Calculated properties

an O vacancy in amorphous Ga-Zn oxide (Ga:Zn = 1:1) (162-atom sample no. 1, Fermi level at the conduction band minimum, against ½O2) was studied in DD-PBE0 (remark: a learned potential made the glass; not checked against measurements), where its formation plus migration energy for long-range diffusion, from the lowest-energy site, charge state +2 equals 5.88 eV.
Within DD-PBE0, oxygen vacancy in amorphous InGaZnO4 (cooling rate 3 K/ps) (168-atom sample no. 8, Fermi level at the conduction band minimum, against ½O2) (remark: a learned potential made the glass; not checked against measurements; corrected for the glass's own relaxation) is found to have a formation plus migration energy for long-range diffusion, from the lowest-energy site, charge state +2 of 4.70 eV.
Within r²SCAN, H_i defect in amorphous In-Zn oxide, cation ratio In:Zn = 2:1 (168-atom sample no. 8, Fermi level at the conduction band minimum, against ½H2) (remark: a learned potential made the glass; the activation energy is too high, to judge by measurements; corrected for the glass's own relaxation) is found to have a formation plus migration energy for long-range diffusion, from the lowest-energy site, charge state +1 of -0.38 eV.
interstitial H in amorphous In-Ga oxide (In:Ga = 1:2) (180-atom sample no. 2, Fermi level at the conduction band minimum, against ½H2) was studied in DD-PBE0 (remark: a learned potential made the glass; the activation energy is too high, to judge by measurements), where its formation plus migration energy for long-range diffusion, from the lowest-energy site, charge state +1 equals 0.99 eV.
Within HISS, interstitial H in amorphous In-Ga-Zn-O with an In:Ga:Zn atomic ratio of 4:1:1 (174-atom sample no. 2, Fermi level at the conduction band minimum, against ½H2) (remark: a learned potential made the glass; the activation energy is too high, to judge by measurements; the highest saddle's energy is only estimated) is found to have a formation plus migration energy for long-range diffusion, from the lowest-energy site, charge state +1 of 0.42 eV.
an O vacancy in amorphous In-Ga-Zn oxide (In:Ga:Zn = 2:3:1) (174-atom sample no. 2, Fermi level at the conduction band minimum, against ½O2) was studied in HSE06 (remark: a learned potential made the glass; not checked against measurements; corrected for the glass's own relaxation), where its formation plus migration energy for long-range diffusion, from the lowest-energy site, charge state +2 equals 3.65 eV.
Within HISS, H_i defect in amorphous Ga-Zn oxide, cation ratio Ga:Zn = 1:5 (150-atom sample no. 4, Fermi level at the conduction band minimum, against ½H2) (remark: a learned potential made the glass; the activation energy is too high, to judge by measurements) is found to have a formation plus migration energy for long-range diffusion, from the lowest-energy site, charge state +1 of 0.68 eV.
an O vacancy in amorphous In-Ga-Zn oxide (In:Ga:Zn = 2:1:2) (161-atom sample no. 6, Fermi level at the conduction band minimum, against ½O2) was studied in HSE06 (remark: a learned potential made the glass; not checked against measurements; the highest saddle's energy is only estimated; corrected for the glass's own relaxation), where its formation plus migration energy for long-range diffusion, from the lowest-energy site, charge state +2 equals 3.28 eV.
V_O defect in amorphous In-Ga-Zn oxide, In/Ga/Zn = 1/3/6 (154-atom sample no. 3, Fermi level at the conduction band minimum, against ½O2) was studied in HISS (remark: a learned potential made the glass; not checked against measurements; the highest saddle's energy is only estimated), where its formation plus migration energy for long-range diffusion, from the lowest-energy site, charge state +2 equals 5.57 eV.
interstitial H in amorphous In-Ga-Zn-O with an In:Ga:Zn atomic ratio of 10:1:1 (177-atom sample no. 3, Fermi level at the conduction band minimum, against ½H2) was studied in HSE06 (remark: a learned potential made the glass; the activation energy is too high, to judge by measurements), where its formation plus migration energy for long-range diffusion, from the lowest-energy site, charge state +1 equals -0.29 eV.
V_O defect in amorphous In-Ga-Zn oxide, In/Ga/Zn = 5/1/3 (168-atom sample no. 2, Fermi level at the conduction band minimum, against ½O2) was studied in DD-PBE0 (remark: a learned potential made the glass; not checked against measurements; the highest saddle's energy is only estimated; corrected for the glass's own relaxation), where its formation plus migration energy for long-range diffusion, from the lowest-energy site, charge state +2 equals 3.32 eV.
Within r²SCAN, H_i defect in amorphous In-Zn oxide, cation ratio In:Zn = 1:2 (156-atom sample no. 6, Fermi level at the conduction band minimum, against ½H2) (remark: a learned potential made the glass; the activation energy is too high, to judge by measurements) is found to have a formation plus migration energy for long-range diffusion, from the lowest-energy site, charge state +1 of -0.04 eV.
V_O defect in amorphous In-Ga-Zn oxide, In/Ga/Zn = 3/1/2 (168-atom sample no. 6, Fermi level at the conduction band minimum, against ½O2) was studied in HISS (remark: a learned potential made the glass; not checked against measurements; the highest saddle's energy is only estimated; corrected for the glass's own relaxation; a lower path may be missing), where its formation plus migration energy for long-range diffusion, from the lowest-energy site, charge state +2 equals 4.14 eV.
Within HSE06 (relaxed in HSE06), an O vacancy in amorphous In-Ga-Zn oxide (In:Ga:Zn = 5:1:6) (162-atom sample no. 4, Fermi level at the conduction band minimum, against ½O2) (remark: a learned potential made the glass; not checked against measurements) is found to have a formation plus migration energy for long-range diffusion, from the lowest-energy site, charge state +2 of 3.46 eV.
Within HISS, H_i defect in amorphous Ga-Zn oxide, cation ratio Ga:Zn = 1:2 (156-atom sample no. 6, Fermi level at the conduction band minimum, against ½H2) (remark: a learned potential made the glass; the activation energy is too high, to judge by measurements; a lower path may be missing) is found to have a formation plus migration energy for long-range diffusion, from the lowest-energy site, charge state +1 of 1.14 eV.
an O vacancy in amorphous Ga-Zn oxide (Ga:Zn = 5:1) (174-atom sample no. 3, Fermi level at the conduction band minimum, against ½O2) was studied in HSE06 (relaxed in HSE06) (remark: a learned potential made the glass; not checked against measurements; corrected for the glass's own relaxation), where its formation plus migration energy for long-range diffusion, from the lowest-energy site, charge state +2 equals 4.76 eV.
Within HSE06, H_i defect in amorphous In-Zn oxide, cation ratio In:Zn = 1:3 (153-atom sample no. 1, Fermi level at the conduction band minimum, against ½H2) (remark: a learned potential made the glass; the activation energy is too high, to judge by measurements) is found to have a formation plus migration energy for long-range diffusion, from the lowest-energy site, charge state +1 of 0.02 eV.
an O vacancy in amorphous In-Ga oxide (In:Ga = 1:5) (180-atom sample no. 6, Fermi level at the conduction band minimum, against ½O2) was studied in HISS (remark: a learned potential made the glass; not checked against measurements; corrected for the glass's own relaxation), where its formation plus migration energy for long-range diffusion, from the lowest-energy site, charge state +2 equals 5.64 eV.
vacant O site in amorphous In–Zn oxide (In:Zn = 1:1) (162-atom sample no. 7, Fermi level at the conduction band minimum, against ½O2) was studied in HISS (remark: a learned potential made the glass; not checked against measurements; corrected for the glass's own relaxation), where its formation plus migration energy for long-range diffusion, from the lowest-energy site, charge state +2 equals 3.82 eV.
Within r²SCAN, an O vacancy in amorphous Ga-Zn oxide (Ga:Zn = 2:1) (168-atom sample no. 8, Fermi level at the conduction band minimum, against ½O2) (remark: a learned potential made the glass; not checked against measurements; corrected for the glass's own relaxation) is found to have a formation plus migration energy for long-range diffusion, from the lowest-energy site, charge state +2 of 4.66 eV.
Within r²SCAN, vacant O site in amorphous In–Ga oxide (In:Ga = 1:1) (180-atom sample no. 8, Fermi level at the conduction band minimum, against ½O2) (remark: a learned potential made the glass; not checked against measurements) is found to have a formation plus migration energy for long-range diffusion, from the lowest-energy site, charge state +2 of 3.37 eV.
Within HISS, an O vacancy in amorphous In-Ga-Zn oxide (In:Ga:Zn = 3:1:1) (168-atom sample no. 1, Fermi level at the conduction band minimum, against ½O2) (remark: a learned potential made the glass; not checked against measurements) is found to have a formation plus migration energy for long-range diffusion, from the lowest-energy site, charge state +2 of 4.28 eV.
Within r²SCAN, interstitial H in amorphous In-Ga-Zn-O with an In:Ga:Zn atomic ratio of 1:1:2 (162-atom sample no. 7, Fermi level at the conduction band minimum, against ½H2) (remark: a learned potential made the glass; the activation energy is too high, to judge by measurements; corrected for the glass's own relaxation) is found to have a formation plus migration energy for long-range diffusion, from the lowest-energy site, charge state +1 of 0.09 eV.
Within r²SCAN, V_O defect in amorphous In-Ga-Zn oxide, In/Ga/Zn = 2/1/1 (171-atom sample no. 6, Fermi level at the conduction band minimum, against ½O2) (remark: a learned potential made the glass; not checked against measurements) is found to have a formation plus migration energy for long-range diffusion, from the lowest-energy site, charge state +2 of 2.77 eV.